Simulation summary

According to RS-DDH, Ga4P3As (space group Cc) has a computed largest spacing between adjacent energy levels near the Fermi level of 1.833 eV and a computed energy of the lowest unoccupied state relative to the highest occupied state of 1.833 eV. When GaP0.75As0.25 (alloy, F-43m) is measured, the band gap is 2.12 eV (300 K, indirect, single-crystal epitaxial film, optical measurement).
According to HSE06+D3(BJ), phosphorus at the sulfur position (site 2 of 4) in HfZr3S4Se4 (space group P1) (site fraction 1/8) has a computed largest spacing between adjacent energy levels near the Fermi level of 0.481 eV and a computed energy of the lowest unoccupied state relative to the highest occupied state of 0.000 eV.